Simulation summary

Q: What does DFT-PBEsol give for SrSi in R-3m (with the lattice vectors of SrAl) (remark: doubtful)?
A: The Drude plasma energy (along c) is 1.879 eV.

Task: estimate the DFT-HSE06 result for Nb₃CrC₄ in Pm-3m ((001) biaxial strain, ε = +2%).
Answer: calculated band gap 0.00 eV

Task: estimate the DFT (LDA) result for ScAgPb in F-43m.
Answer: density of states within about 0.2 eV of the Fermi level 0.148 states/eV per atom

Q: What does TASK give for YAgOS in R-3m?
A: The hole mass (harmonic mean over directions) is 1.448 m_e.